Within PBEsol+DMFT, a Ru4FeAl5(110) slab (P4/mmm) (4.2 Å thick) is found to have a highest long-lived on-site d-electron moment in the paramagnetic (PM) phase of 1.804 μB and a max. instantaneous d moment of 2.297 μB.

Within HISS, Al4NAs3 (C2) is found to have a density of states within about 0.4 eV of the Fermi energy of 0.055 states/eV per atom.

Within rev-vdW-DF2, a BaMgAl2Si(010) slab (Imm2) (9.2 Å thick) is found to have a work function φ of 3.52 eV.

Within HISS, the (010) surface of Na2CN2 (C2/m) (4.9 Å film) is found to have a calculated lowest direct band-gap energy E_dir of 4.296 eV.

A neutral In vacancy (site 3 of 4) in In4Ga3AlAs8 (Pm) (32-atom cell, from the pure elements) was studied in PET-OMat-S (machine-learned potential), where its formation energy equals 3.05 eV.

Within r2SCAN, O at the N position (O_{N}) (site 2 of 2) in Ti8Al2C3N3 (P-3m1) (16.7% O doping) is found to have an a of 3.032 Å, a c of 23.45 Å, an average distance from the impurity site to the 6 nearest atoms of 2.145 Å and a per-atom volume change ΔV/V_0 of 0.104 %.

Within MS-B86bl, a neutral W antisite on the Mo site (W_{Mo}) (site 2 of 2) in TaWMo2S8 (Pm) (calculated in a cell of 24 atoms) is found to have a density of states within about 0.4 eV of the Fermi energy of 0.232 states/eV per atom.

an Y4ScAg5(110) slab (P4/mmm) (5.0 Å thick) was studied in HSE06, where its density of states within about 0.2 eV of the Fermi energy equals 0.814 states/eV per atom.

Within PBEsol, a (101) film of Mg4GaSn (about 11 Å thick ({111} on the underlying cubic axes), with Al for the outermost Mg) is found to have a work function φ of 4.06 eV.

an InGa4AsSb4(11-20) slab (R3m) (8.6 Å thick) was studied in HSE06, where its ionization energy equals 5.00 eV.

A neutral O interstitial (O_{i}) in Sc2In2S (R-3m) (calculated in a cell of 35 atoms) was studied in optPBE-vdW, where its density of states within about 0.4 eV of the Fermi energy equals 0.583 states/eV per atom.

TaTiCo4Al10 (C2/m) was studied in PBEsol, where its volume per atom equals 13.8 Å³/atom.